Calculated properties

* In2Ga2SbAs3 (P4mm): HSE06 (remark: doubtful: the cell and its end members may not have kept one structure) mixing enthalpy with respect to P4/nmm InGaSb2 and P4/nmm InGaAs2 -0.156 meV atom⁻¹
* tetragonal ordered In0.5Ga0.5Sb0.5As0.5 (P4/nmm): HISS (remark: doubtful: the cell and its end members may not have kept one structure) mixing enthalpy with respect to P4/nmm InGaSb2 and P4/nmm InGaAs2 13.96 meV atom⁻¹